DFT results

We ran ωB97X-D3(BJ) on the Ta(OH)2I3···H2O precursor complex on the gas-phase protolysis pathway to Ta(OH)3I2 + HI (spin singlet) and found that its Ta–I distance (bond broken in the reaction) is 2.72 angstrom, its Ta-I MBO (bond broken on reaction) is 1.00, its H–O distance (bond broken in the reaction) is 0.97 angstrom, its H-O MBO (bond broken on reaction) is 0.94, its tantalum–oxygen distance for the bond that the reaction forms is 2.32 angstrom and its Mayer bond order (MBO) of the Ta–O bond created during the reaction is 0.37.
When the homogeneous gas-phase protolytic reaction between TaClI4 and HCl producing TaCl2I3 and HI is calculated with ωB97X-D3(BJ), the length of the reacting Ta–I bond in the first reactant is 2.61 angstrom, the Ta-I Mayer BO (reacting bond, reactant 1) is 1.26, the Hirshfeld charge of Ta in the first reactant is 0.38 e, the r(H-Cl) for the reacting bond of reactant 2 is 1.28 angstrom and the Mayer bond order in reactant 2 of the H–Cl bond involved in the reaction is 0.99.
We ran ωB97X-D3(BJ) on the insertion reaction TaI5 + GeH2 → Ta(GeH2I)I4 in the gas phase (remark: the bond is only partly broken in the product) and found that its internuclear distance R(Ta-I) of the ruptured bond in the reaction product is 2.94 angstrom, its MBO(Ta···I) for the cleaved bond in the product is 0.57, its Ta–Ge internuclear separation for the product's new bond is 2.61 angstrom, its product Mayer bond order for the newly created Ta–Ge bond is 0.86, its Ge–I internuclear separation for the product's new bond is 2.57 angstrom and its product Mayer bond order for the newly created Ge–I bond is 0.80.